{"formula": "bare Pd(111)", "case": "Al atom (in C2H6Al; bonded to 2 C, and to 3 Pd of the surface) of the adsorbed product of the step AlMe3 → AlMe2* + Me*, coverage 0.95 per nm²", "xc": "r²SCAN+rVV10", "remark": "the product may have lower forms", "shortest Al–C bond [Å]": 1.95, "maximum Al–C bond length [Å]": 2.33, "min. Al-Pd bond length (to surface) [Å]": 2.38, "largest Al(adsorbate)–Pd(surface) bond distance [Å]": 2.48, "height relative to the topmost heavy atom of the surface before adsorption [Å]": 1.8}